DFT (LDA) run on Fe-Ga-Al compound Fe4GaAl5 in P4/mmm, no spin (remark: doubtful: it includes the strain energy of another functional's geometry) finished: energy relative to the ferromagnetic start = 14.87 meV per Fe atom
BLYP run on Fe-Sn-Pb compound FeSnPb in Ima2, spins alternating (100) planes (remark: doubtful: it includes the strain energy of another functional's geometry) finished: energy relative to the ferromagnetic start = 262.9 meV per Fe atom
SCAN run on CaFe4Sb12 in Im-3, spins alternating (110) planes (remark: doubtful: it includes the strain energy of another functional's geometry) finished: energy relative to the ferromagnetic start = 11.72 meV per Fe atom
DFT-r2SCAN run on Fe-Ga-In compound FeGaIn in Pmmm, spins alternating (001) planes (remark: doubtful: it includes the strain energy of another functional's geometry) finished: energy relative to the ferromagnetic start = -50.45 meV per Fe atom
rVV10 run on Fe6CdSi (iron cadmium silicide) in R-3m, no spin (remark: doubtful: it includes the strain energy of another functional's geometry) finished: energy relative to the ferromagnetic start = 277.7 meV per Fe atom
DFT-r2SCAN run on Fe-Pd compound Fe2Pd7 in Fmmm, no spin (remark: doubtful: it includes the strain energy of another functional's geometry) finished: energy relative to the ferromagnetic start = 2131 meV per Fe atom
AM05 run on FeGe2 in P4/mmm, spins alternating (100) planes (remark: doubtful: it includes the strain energy of another functional's geometry) finished: energy relative to the ferromagnetic start = 0.64 meV per Fe atom
r2SCAN-L run on Fe2Si in P4/mmm, spins alternating (110) planes (remark: doubtful: it includes the strain energy of another functional's geometry) finished: energy relative to the ferromagnetic start = 68.18 meV per Fe atom
DFT-r2SCAN run on Pt-Pd-Fe compound PtPd3Fe4 in I4/mmm, no spin (remark: doubtful: it includes the strain energy of another functional's geometry) finished: energy relative to the ferromagnetic start = 1624 meV per Fe atom
HSE03 run on Fe-Au compound Fe8Au in Immm, spins alternating (001) planes (remark: doubtful: it includes the strain energy of another functional's geometry) finished: energy relative to the ferromagnetic start = 679.8 meV per Fe atom
RPA@PBEsol run on triiron aluminide in I4/mmm, no spin (remark: doubtful: it includes the strain energy of another functional's geometry) finished: energy relative to the ferromagnetic start = 338.0 meV per Fe atom
DFT-r2SCAN run on Ca1 Fe1 Ra1 S6 Sr1 in F-43m, spins alternating (001) planes (remark: doubtful: it includes the strain energy of another functional's geometry) finished: energy relative to the ferromagnetic start = 6.74 meV per Fe atom
DFT-r2SCAN run on ScFeAl2 in Cmcm, no spin (remark: doubtful: it includes the strain energy of another functional's geometry) finished: energy relative to the ferromagnetic start = 267.1 meV per Fe atom
SCAN+rVV10 run on Cd-Y-Fe compound Cd3Y4Fe2 in P2/m, spins alternating (010) planes (remark: doubtful: it includes the strain energy of another functional's geometry) finished: energy relative to the ferromagnetic start = 145.5 meV per Fe atom
DFT-PBEsol run on Ba1 Fe1 La1 O6 Sn1 in Pc, no spin finished: energy relative to the ferromagnetic start = 871.3 meV per Fe atom
AM05 run on Hf-Fe-Pt compound Hf4Fe3Pt in Pmmm, no spin (remark: doubtful: it includes the strain energy of another functional's geometry) finished: energy relative to the ferromagnetic start = -3.39 meV per Fe atom
DFT-r2SCAN run on FePtF6 (iron platinum fluoride) in P-31c, no spin finished: energy relative to the ferromagnetic start = 1675 meV per Fe atom
DFT (LDA) run on Fe-Zn compound FeZn6 in Fm-3m, no spin (remark: doubtful: it includes the strain energy of another functional's geometry) finished: energy relative to the ferromagnetic start = -57.74 meV per Fe atom
DFT-r2SCAN run on iron monoboride in Pnma, spins alternating (010) planes (remark: doubtful: it includes the strain energy of another functional's geometry) finished: energy relative to the ferromagnetic start = 64.68 meV per Fe atom
DFT-HSE06 run on CsFeI3 (cesium iron iodide) in P63/mmc, no spin (remark: doubtful: two programs disagree under PBEsol) finished: energy relative to the ferromagnetic start = 1881 meV per Fe atom
DFT-HSE06 run on Fe4PdPtB4 in P4/m, no spin (remark: doubtful: it includes the strain energy of another functional's geometry) finished: energy relative to the ferromagnetic start = 1469 meV per Fe atom
vdW-DF-cx run on Fe3Pd5 in Cmmm, no spin (remark: doubtful: it includes the strain energy of another functional's geometry) finished: energy relative to the ferromagnetic start = 909.1 meV per Fe atom
rMS-RPBEl run on Fe8Al2Si (iron aluminum silicide) in C2/m, no spin (remark: doubtful: it includes the strain energy of another functional's geometry) finished: energy relative to the ferromagnetic start = 320.6 meV per Fe atom
mBEEF run on iron antimonate in I41md, spins alternating (001) planes (remark: doubtful: it includes the strain energy of another functional's geometry) finished: energy relative to the ferromagnetic start = -454.7 meV per Fe atom
PBEsol+SOC run on Fe6CSi2 in P-62m, no spin (remark: doubtful: it includes the strain energy of another functional's geometry) finished: energy relative to the ferromagnetic start = 91.31 meV per Fe atom
PBEsol+SOC run on Fe3N2 (iron nitride) in I4/mmm, no spin (remark: doubtful: it includes the strain energy of another functional's geometry) finished: energy relative to the ferromagnetic start = 56.83 meV per Fe atom
DFT-PBEsol run on Sc3FeO6 (scandium iron oxide) in Cmc21, no spin finished: energy relative to the ferromagnetic start = 1472 meV per Fe atom
TM run on Y2FeC2 (yttrium iron carbide) in C2/m, spins alternating (100) planes (remark: doubtful: it includes the strain energy of another functional's geometry) finished: energy relative to the ferromagnetic start = -3.40 meV per Fe atom
LAK run on Nb-Fe compound NbFe2 in Fd-3m, no spin (remark: doubtful: it includes the strain energy of another functional's geometry) finished: energy relative to the ferromagnetic start = 667.4 meV per Fe atom
DFT-HSE06 run on Fe2Ga2O5 (iron gallium oxide) in P-3m1, no spin (remark: doubtful: it includes the strain energy of another functional's geometry) finished: energy relative to the ferromagnetic start = 1635 meV per Fe atom
DFT-r2SCAN run on LaTa2Fe3 in P4/mmm, spins alternating (110) planes (remark: doubtful: it includes the strain energy of another functional's geometry) finished: energy relative to the ferromagnetic start = -8.88 meV per Fe atom
r2SCAN+rVV10 run on C2 Cd1 Fe1 O6 in R-3, no spin (remark: doubtful: the cells may be in different spin or electronic states, so their differences needn't come from the stated change) finished: energy relative to the ferromagnetic start = 827.2 meV per Fe atom